Simulation summary

Task: estimate the hybrid DFT (HSE06) result for an interstitial H atom paired with a missing Al atom in α-aluminum(III) oxide in R-3c (remark: v_Al can rearrange into a lower defect).
Answer: binding energy (positive if they attract) (v_Al(-1) + H_i(+1) → v_Al–H_i(0)) 2.30 eV, binding energy (positive if they attract) (v_Al(-2) + H_i(+1) → v_Al–H_i(-1)) 2.59 eV and binding energy (positive if they attract) (v_Al(-3) + H_i(+1) → v_Al–H_i(-2)) 2.72 eV

Task: estimate the hybrid DFT (HSE06) result for an interstitial H atom paired with Hf on the Y site in C-type yttrium sesquioxide.
Answer: binding energy (positive if they attract) (Hf_Y(+1) + H_i(+1) → Hf_Y–H_i(+2)) -0.31 eV, binding energy (positive if they attract) (Hf_Y(+1) + H_i(-1) → Hf_Y–H_i(0)) 0.32 eV and binding energy (positive if they attract) (Hf_Y(0) + H_i(-1) → Hf_Y–H_i(-1)) 0.18 eV

Q: What does DFT (r2SCAN) give for the (10-10) facet of LaRh3B2 in P6/mmm (a half layer of LaRh termination above B)?
A: The outer atoms move out from slab middle (La) is -0.34 Å and the outer atoms move out from slab middle (Rh) is -0.21 Å.

Task: estimate the r2SCAN with HSE06 band edges result for N on the O site in γ-BIBO (site 4e at 0.15 0.63 0.62).
Answer: zero phonon line (electron capture at charge 0) 2.86 eV, relaxation energy (electron capture at charge 0) 1.58 eV, mean phonon energy (electron capture at charge 0) 99 meV, classical barrier to nonradiative capture (electron capture at charge 0) 0.26 eV, emission peak if radiative (electron capture at charge 0) 1.29 eV and emission width at 300 K (electron capture at charge 0) 0.95 eV

Task: estimate the r2SCAN+rVV10 result for the (001) surface of La2Te in I4/mmm (ending in La over Te).
Answer: surface energy 0.9 J/m²

Q: What does r2SCAN with HSE06 band edges give for La on the Ba site in Ba2CaC6O6N6 in R-3 (in equilibrium with the phases into which the crystal would decompose) (remark: further charges may be stable)?
A: The formation energy with Fermi level at valence band top (charge +1) is -2.50 eV.

Q: What does DFT (r2SCAN) give for the (001) facet of MnSn3 in Cmce (4 Sn termination above Sn)?
A: The work function is 4.2 eV.

Task: estimate the r2SCAN+rVV10 result for the (10-14) facet of Bi2Te3-type indium sesquitelluride (Te termination above In, Te, Te and In).
Answer: tensile surface stress averaged over directions 0.6 N/m

Q: What does DFT (r2SCAN) give for the (101) facet of Sn3GeO5 in P2_1 (Sn termination above Sn and 2 O)?
A: The tensile surface stress averaged over directions is 0.3 N/m.

Q: What does r2SCAN+rVV10 with HSE06 band edges give for Br on the Se site in 3R-tungsten(IV) selenide (site 3a at 0 0 0.42, in the growth that favours it most)?
A: The formation energy with Fermi level in mid gap is 1.55 eV.

Task: estimate the r2SCAN+rVV10 with HSE06 band edges result for a missing Se atom in ordered ZnTe0.5Se0.5 in Cm (site 2a at 0.93 0 0.29).
Answer: transition level above valence band (+2/0) 0.81 eV, transition level below conduction band (+2/0) 1.29 eV, transition level above valence band (0/-2) 1.47 eV and transition level below conduction band (0/-2) 0.63 eV

Task: estimate the r2SCAN+U result for the random-alloy phase of Y0.25Lu0.75VO3 in Pnma.
Answer: mean sizes of spin moments in atomic spheres (V) 1.52 μB

Q: What does DFT (r2SCAN) give for the (102) surface of HoBi2O4Br in P4/mmm (ending in O over O and Bi, from the bulk band edges) (remark: 4f levels left out)?
A: The ionization potential is 6.0 eV.

Task: estimate the DFT (r2SCAN) result for one cobalt and one silicon atom with their lattice sites swapped in Zr2CoSi2 in C2/m (charge: 0).
Answer: energy to exchange two nearby atoms 2.17 eV

Task: estimate the hybrid DFT (HSE06) result for Sn on the Bi site in HoPdBi in F-43m (remark: 4f levels left out).
Answer: transition level above valence band (0/-1) 0.00 eV and transition level below conduction band (0/-1) 0.14 eV

Task: estimate the hybrid DFT (HSE06) result for P on the S site in potassium lanthanum sulfide (KLaS2) in R-3m.
Answer: transition level above valence band (0/-1) 1.59 eV and transition level below conduction band (0/-1) 1.90 eV